Computed values

## AuAgS4 (space group P2/c), As substitutional on S (site 1 of 2), 1-in-16 replacement
r2SCAN+D3(BJ) results
remark: doubtful: it includes the strain energy of another functional's geometry
ΔE_sub: 0.68 eV

## LaCoGe3 (space group I4mm), Sn substituting for Ge (5-fold site), 1 in 15
DFT-PBEsol results
ΔE_sub: 0.58 eV

## Bi2Si3O9 (space group P63/m), Se substitutional on Bi, 1-in-4 replacement
DFT-PBEsol results
ΔE_sub: 4.78 eV

## VMnRuZn (space group F-43m), Al substitutional on Zn, 1-in-8 replacement
PET-OMat-S (machine-learned potential) results
ΔE_sub: -1.13 eV

## TiAu2 (space group I4/mmm), Si substitutional on Ti, 1-in-9 replacement
DFT-r2SCAN results
ΔE_sub: 2.31 eV

## CdZn3S2Se2 (space group P-4m2), Te substituting for S, 1 in 8
DFT-r2SCAN results
ΔE_sub: 0.98 eV

## MgO, As substitutional on Mg, 1-in-27 replacement
DFT-PBEsol results
remark: doubtful
ΔE_sub: 7.83 eV

## Y6ZnTe2 (space group P-62m), Se substituting for Te, 1 in 6
DFT-PBEsol results
ΔE_sub: -0.18 eV

## Ca2MgSe3 (space group Immm), As substitutional on Se (site 2 of 2), 1-in-15 replacement
DFT (LDA) results
remark: doubtful: it includes the strain energy of another functional's geometry
ΔE_sub: 2.91 eV

## V5B2Ge (space group Fmmm), Zn substitutional on Ge, 1-in-4 replacement
DFT-PBEsol results
remark: doubtful: it relaxed to a cell whose proportions differ from the given one's by over 8%
ΔE_sub: 2.27 eV

## SrLaCu2Sb2 (space group P-3m1), Ca substitutional on La, 1-in-4 replacement
r2SCAN+SOC results
ΔE_sub: 0.62 eV

## MgIn2SnAs4 (space group I-42m), Ag substitutional on Mg, 1-in-5 replacement
DFT-HSE06 results
ΔE_sub: 2.23 eV

## A15 Cr3Ge, As substitutional on Ge, 1-in-8 replacement
DFT-HSE06 results
ΔE_sub: -0.12 eV

## Cd3SnSe4 (space group I-42m), Al substituting for Sn, 1 in 4
PET-OMat-S (machine-learned potential) results
ΔE_sub: -0.81 eV

## In5GaP2Sb4 (space group Pmm2), Sn substitutional on In (site 4 of 5), 1-in-10 replacement
r2SCAN+D3(BJ) results
remark: doubtful: it includes the strain energy of another functional's geometry
ΔE_sub: 0.87 eV

## Cs2PdSb2 (space group C2/c), Au substitutional on Pd, 1-in-6 replacement
TM results
remark: doubtful: it includes the strain energy of another functional's geometry
ΔE_sub: 0.70 eV

## HfTi2VN4 (space group P4mm), Sn substitutional on Ti (site 1 of 2), 1-in-8 replacement
DFT-HSE06 results
remark: doubtful: it includes the strain energy of another functional's geometry
ΔE_sub: 3.43 eV

## CaF2-type NiSi2, Rh substitutional on Ni, 1-in-8 replacement
MACE-MPA-0 (machine-learned potential) results
ΔE_sub: -0.57 eV

## Ni2AuSn4 (space group R-3m), Ag substitutional on Ni, 1-in-8 replacement
BEEF-vdW results
ΔE_sub: 0.95 eV

## SrTiPt2Al (space group I-4m2), Hg substitutional on Al, 1-in-5 replacement
DFT-PBEsol results
ΔE_sub: 1.19 eV

## SrAg3Ga2 (space group P6/mmm), Sn substitutional on Ga, 1-in-12 replacement
DFT-HSE06 results
ΔE_sub: 0.12 eV

## Sr3InO (space group Pm-3m), Si substituting for In, 1 in 7
DFT-HSE06 results
remark: doubtful: it includes the strain energy of another functional's geometry
ΔE_sub: -0.03 eV

## Au5In (space group P4/mmm), Pb substitutional on In, 1-in-4 replacement
DFT-r2SCAN results
ΔE_sub: 0.69 eV

## rhombohedral Sb2Te3 (space group R-3m), Y substituting for Sb, 1 in 14
r2SCAN+rVV10 results
remark: doubtful: it includes the strain energy of another functional's geometry
ΔE_sub: -3.67 eV